DFT results

| Formula | Symmetry | Method | Remark | Result |
|---|---|---|---|---|
| TiSi on InAlP2(110) | - | r2SCAN | - | areal energy density of the interface 0.739 J m⁻² |
| tetragonal HfO<sub>2</sub> (100) on an orthorhombic CaTiO<sub>3</sub> (010) substrate | - | r2SCAN+rVV10 | - | separation work 2.07 J m⁻²; shortest interfacial contact distance 1.93 Å; interface dipole -0.729 eV |
| KBr (001) covered by NiAl (110) | - | r2SCAN+rVV10 | this method failed a lab check: a work of adhesion's change between two substrates | ideal work of separation (W<sub>sep</sub>) 0.280 J m⁻²; effective work of adhesion min(W<sub>sep</sub>, 2γ_metal) 0.277 J m⁻²; Young's contact angle 149 deg |
| cubic ZnTe (110) on a cubic ZnGa<sub>2</sub>O<sub>4</sub> (110) substrate | - | r2SCAN+rVV10 | - | separation work 0.946 J m⁻²; shortest interfacial contact distance 1.97 Å; interface dipole -0.0987 eV |
| P42/mnm MoO2(100) on I4/mcm BaTe2(112) | - | r2SCAN+rVV10 | - | shortest interfacial contact distance 2.56 Å; interface dipole 2.12 eV |
| cubic TiC (100) on a monoclinic LaTaO<sub>4</sub> (001) substrate | - | r2SCAN+rVV10 | - | shortest interfacial contact distance 2.08 Å; interface dipole 1.09 eV |
| In<sub>5</sub>P<sub>3</sub>S<sub>3</sub> | Cm, #8 | HSE06 | - | smallest HSE06 direct gap between the first and second conduction bands near the band edge (up to 5 eV) 0.87 eV |
| hexagonal Re (0001) on a cubic BaS (100) substrate, fit 2 | - | r2SCAN+rVV10 | - | shortest interfacial contact distance 2.54 Å; interface dipole 2.95 eV |
| cubic Au (111) on a rhombohedral Bi<sub>2</sub>Te<sub>3</sub> (0001) substrate | - | r2SCAN+rVV10 | this method failed a lab check: work of separation | separation work 0.731 J m⁻² |
| cubic MgAu (110)/cubic Ge (110) | - | r2SCAN+rVV10 with HSE06 band edges | this method failed a lab check: a barrier's change between two metals on one substrate | n-type barrier height 0.636 eV; p-type barrier height 0.0348 eV |
| cubic ZrIr<sub>3</sub> (110)/tetragonal AgIn<sub>5</sub>Se<sub>8</sub> (001) | - | r2SCAN+rVV10 with HSE06 band edges | this method failed a lab check: a barrier's change between two metals on one substrate | n-type barrier height 0.511 eV; p-type barrier height 0.670 eV |
| Pm-3m LaSn3(111) on P63mc ZnO(0001)A | - | r2SCAN+rVV10 | - | shortest interfacial contact distance 2.33 Å; interface dipole 0.250 eV |
| wolframite indium orthotantalate | P2/c, #13 | TASK | - | computed min. direct gap minus E<sub>g</sub> (TASK mGGA) 0.19 eV |
| rhombohedral GeTe (11-20) with a tetragonal MgSiAs<sub>2</sub> (001) overlayer | - | r2SCAN+rVV10 with HSE06 band edges | - | hole barrier from MgSiAs<sub>2</sub> into GeTe -0.766 eV; electron barrier from GeTe into MgSiAs<sub>2</sub> 0.285 eV |
| orthorhombic SrSi<sub>6</sub>N<sub>8</sub> (110) on a TiO<sub>2</sub> (100) [P4<sub>2</sub>/mnm] substrate, fit 2 | - | r2SCAN+rVV10 | - | separation work 2.74 J m⁻²; shortest interfacial contact distance 1.65 Å; interface dipole 0.216 eV |
| monoclinic Ir<sub>4</sub>Si<sub>5</sub> (001)/tetragonal CsN<sub>3</sub> (112) | - | r2SCAN+rVV10 with HSE06 band edges | this method failed a lab check: a barrier's change between two metals on one substrate | n-type barrier height 1.88 eV; p-type barrier height 3.52 eV |